r2SCAN+rVV10//rev-vdW-DF2 predicts that the surface reaction CH2CHCCH2O* + O* ⟶ CHCHCCH2O* + OH* on the Ru(10-15) slab (remark: not checked against measurements) has a reaction energy with each species adsorbed separately of 0.00 eV.

PBEsol predicts that a pair made of oxygen-site nitrogen and an oxygen vacancy in bixbyite In2O3 (at the lowest point of the migration energy curve) (remark: a rival form or path lies close; not checked against measurements) has a V_rel (q = +1, E_F = VBM) of 4.3 Å^3 and a defect relaxation volume in charge state +1 at E_F = E_CBM of 9.6 Å^3.

ωB97M(2)//PBE0-D3(BJ) gives the gas-phase reaction SiF3I → SiF3 + I a BDE at 298 K of 329.5 kJ mol⁻¹.

CCSD(T)//ωB97X-D3(BJ) gives the gas-phase silylation AlCl3 + SiHCl3 → Al(SiCl3)Cl2 + HCl (remark: not checked against measurements) a heat of reaction ΔH at 298 K of 148.0 kJ mol⁻¹.

RPBE//r2SCAN+rVV10 gives the reaction aniline → C6H6N* + H* (by C-H scission) on bare Ta(110) (1.23 nm² cell) (remark: r2SCAN+rVV10 missed its lab check on barriers) a surface reaction barrier starting from the adsorbed state of 0.44 eV and an E_TS relative to the separated reactants of -0.90 eV.

r2SCAN-D4//ωB97X-D3(BJ) gives the gas-phase dissociative electron attachment e⁻ + SiH3(NEtMe) → SiH3⁻ + NEtMe (remark: not checked against measurements) a thermodynamic threshold energy at 0 K of 2.14 eV.

r2SCAN+rVV10 predicts that a C atom (in C12H29HfO4; bonded to H, O and 2 C; C-O 1.46 Å, C-C 1.51 to 1.52 Å) of reacted Hf(OiPr)4 (turned into C12H29HfO4 (with H from the slab, on O)) on (101) surface of α-cristobalite SiO2 with a single-silanol density of 4.9 nm⁻² (adsorption density 0.61 nm⁻²) (remark: other products may be lower) has a length of the C–H bond of 1.09 Å and a z − z(top heavy atom of the adsorbate-free surface) of 1.6 Å.

RPBE//r2SCAN+rVV10 gives the reaction Cl* + H* → HCl(g) (recombinative desorption) at the two atoms of one dimer (Si-Cl and Ge-H) on otherwise H-covered Si0.75Ge0.25(001)-2×1, strained to the lattice of Si (−1.0%) (2.36 nm² cell) (remark: r2SCAN+rVV10 missed its lab check on barriers; no saddle was found; one random arrangement of the alloy) a forward activation energy of 1.99 eV.

HSE06 predicts that Nb on Si's site in beta-Si3N4 (space group P63/m) (in its lowest form at each charge) (remark: the supercell may bias an open shell's anisotropy; not checked against measurements) has a ΔE_f (q = 0) at a hydrostatic volume change ΔV/V_0 = -1.5% of 252 meV, a ΔE_f (q = 0) at a hydrostatic volume change ΔV/V_0 = +1.5% of -250 meV, a change in defect formation energy at -2% biaxial strain in the (001) plane for charge state 0 of 361 meV, a change in defect formation energy at +2% biaxial strain in the (001) plane for charge state 0 of -403 meV, a change in defect formation energy at -1% strain under uniaxial stress along [100] for charge state 0, most favorable orientation of 4 meV and a change in defect formation energy at +1% strain under uniaxial stress along [100] for charge state 0, most favorable orientation of -109 meV.

HSE06-D3(BJ)//r2SCAN+rVV10 gives the etch step CHF3(g) → CF2 (near the surface, with no covalent bond to it) + F (on 1 Ga) + H (on 1 N) (CHF3 breaking its C-F bond) on bare (10-10) surface of GaN (in-plane cell area of 0.99 nm²) (remark: not checked against measurements) an energy of adsorption before reaction (negative = favourable) of -0.48 eV and a product energy relative to the separated reactants of -0.06 eV.

r2SCAN+rVV10 with HSE06 band edges predicts that Cr on Mo's site in 2H-MoSe2 (space group P63/mmc) (remark: a lower state may be missing; less sure for a partly filled d or f shell; this method missed its lab check) has a (1−/0) CTL above the VBM of 0.94 eV and a (1−/0) CTL below the CBM of 0.45 eV.

r2SCAN+rVV10 predicts that wurtzite Al0.67Sc0.33N with Lu on 8.33% of the cation sites (stress-free, one quasi-random Al28Sc16Lu4N48 cell) (remark: this method missed its lab check) has a thickness-extensional coupling factor squared, k_t² of 23.5 %.